{"compound": "wurtzite AlN with 16.7% Zn and 16.7% Si on the cation sublattice", "system": "(0001) film at -3% biaxial strain, one quasi-random Al32Zn8Si8N48 cell, uniform polarization reversal through the layered hexagonal structure", "method": "r2SCAN+rVV10", "mean anion–cation relative displacement [angstrom]": 1.308, "path-averaged dynamical charge of the anion [e]": -2.89}
{"compound": "Ce-doped polar orthorhombic ZrO2 (Pca2₁) with Ce on 6.25% of cation sites", "system": "(001) film at +2% biaxial strain, one quasi-random Zr30Ce2O64 cell, uniform polarization reversal through the tetragonal structure", "method": "r2SCAN+rVV10", "remark": "the tetragonal structure is no minimum here, so the path may pass by others", "mean anion–cation relative displacement [angstrom]": 0.507, "path-averaged dynamical charge of the anion [e]": -1.87}
{"compound": "polar orthorhombic (Pca21) Hf0.5Zr0.5O2 with S on 6.25% of the anion sites", "system": "stress-free, one quasi-random Hf16Zr16O60S4 cell, uniform polarization reversal with oxygen crossing the cation planes, through Pbcm", "method": "r2SCAN+rVV10", "mean anion–cation relative displacement [angstrom]": 0.559, "path-averaged dynamical charge of the anion [e]": -2.06}
{"compound": "polar orthorhombic (Pca21) ZrO2 with La on 6.25% of the cation sites and Nb on 6.25% of the cation sites", "system": "(001) film at -2% biaxial strain, one quasi-random Zr28La2Nb2O64 cell, uniform polarization reversal with the polar and spacer layers swapping roles", "method": "r2SCAN+rVV10", "mean anion–cation relative displacement [angstrom]": 0.593, "path-averaged dynamical charge of the anion [e]": -2.05}
{"compound": "wurtzite ZnO with Be on 8.33% of the cation sites", "system": "(0001) film at +1% biaxial strain, one quasi-random Zn44Be4O48 cell, uniform polarization reversal through the layered hexagonal structure", "method": "r2SCAN+rVV10", "mean anion–cation relative displacement [angstrom]": 1.170, "path-averaged dynamical charge of the anion [e]": -2.02}
{"compound": "Sn-doped polar orthorhombic ZrO2 (Pca2₁) with Sn on 6.25% of cation sites", "system": "(111) film at -2% biaxial strain, one quasi-random Zr30Sn2O64 cell, uniform polarization reversal through the tetragonal structure", "method": "r2SCAN+rVV10", "mean anion–cation relative displacement [angstrom]": 0.595, "path-averaged dynamical charge of the anion [e]": -1.97}
{"compound": "wurtzite GaN with 8.33% Li and 8.33% P on the cation sublattice", "system": "stress-free, one quasi-random Ga40Li4P4N48 cell, uniform polarization reversal through the layered hexagonal structure", "method": "r2SCAN+rVV10", "mean anion–cation relative displacement [angstrom]": 1.257, "path-averaged dynamical charge of the anion [e]": -3.01}
{"compound": "wurtzite AlN with 16.7% Zn and 16.7% Zr on the cation sublattice", "system": "(0001) film at +2% biaxial strain, one quasi-random Al32Zn8Zr8N48 cell, uniform polarization reversal through the layered hexagonal structure", "method": "r2SCAN+rVV10", "mean anion–cation relative displacement [angstrom]": 1.028, "path-averaged dynamical charge of the anion [e]": -3.03}